First-principles data

NaAgGa₂Te₄ [I4̄], (001)-plane biaxial strain: -1.5% by PET-OMat-S (machine-learned potential) -> volume 33.2 Å3/atom